DFT results

TaReS2Te2 (space group P-6m2) by MS2 -> density of states N(E) averaged over approximately E_F ± 0.2 eV 0.569 states/eV per atom
HfPtTe4 (space group P2/m) by rVV10 -> density of states N(E) averaged over approximately E_F ± 0.2 eV 0.397 states/eV per atom
PtBi2 (space group P31m), -4.5% biaxial strain in the (0001) plane by DFT (PBEsol) (remark: doubtful) -> density of states N(E) averaged over approximately E_F ± 0.2 eV 0.324 states/eV per atom, energy relative to the unstrained structure 39.59 meV/atom
tetrataenite (FeNi), under an applied pressure of 10 GPa by WC -> density of states N(E) averaged over approximately E_F ± 0.2 eV 0.586 states/eV per atom, Fermi-surface average of v_F 4.693 10⁵ m/s, spin polarization P close to the Fermi level -28.56 %, maximum local spin moment 2.535 μB; vs experiment: Fe0.5Ni0.5 (alloy, Fm-3m) at ambient pressure: ordered moment = 2.6 μB (for Fe, neutron diffraction and magnetometry)
Ca4Li2PbBi (space group R-3m, No. 166) by DFT (PBEsol) (remark: doubtful) -> density of states N(E) averaged over approximately E_F ± 0.2 eV 0.522 states/eV per atom
RhRuZn2 (space group Fm-3m, No. 225) by DFT (r2SCAN) -> density of states N(E) averaged over approximately E_F ± 0.2 eV 1.163 states/eV per atom, Fermi-surface average of v_F 3.348 10⁵ m/s, spin polarization P close to the Fermi level -67.77 %, maximum local spin moment 0.987 μB
TiAuCu2 (space group P4/mmm, No. 123) by DFT (PBEsol) -> density of states N(E) averaged over approximately E_F ± 0.2 eV 0.806 states/eV per atom, Fermi-surface average of v_F 2.574 10⁵ m/s, spin polarization P close to the Fermi level 23.78 %, maximum local spin moment 0.276 μB
NbMn2Al (space group Fm-3m, No. 225), (001) in-plane biaxial strain of +1%, no out-of-plane cell relaxation by DFT (PBE) -> density of states N(E) averaged over approximately E_F ± 0.2 eV 0.775 states/eV per atom, Fermi-surface average of v_F 2.231 10⁵ m/s, spin polarization P close to the Fermi level -97.91 %, maximum local spin moment 1.196 μB, energy relative to the unstrained structure 3.290 meV/atom, avg. in-plane stress (+ = tension) 4.190 GPa
BaCoNiAs2 (space group I-4m2, No. 119) by PW91 -> density of states N(E) averaged over approximately E_F ± 0.2 eV 0.929 states/eV per atom, spin polarization P close to the Fermi level -17.43 %
AgAuSn8 (space group C222, No. 21) by PW91 -> density of states N(E) averaged over approximately E_F ± 0.2 eV 0.487 states/eV per atom
HfSnS3Se (space group Cm, No. 8), (001) in-plane biaxial strain of +2%, no out-of-plane cell relaxation by rev-vdW-DF2 (remark: doubtful) -> density of states N(E) averaged over approximately E_F ± 0.2 eV 0.152 states/eV per atom
TaNbCN (space group P3m1, No. 156), uniaxially strained by -2.4% along [0001] by RPBE -> density of states N(E) averaged over approximately E_F ± 0.2 eV 0.492 states/eV per atom, Fermi-surface average of v_F 3.861 10⁵ m/s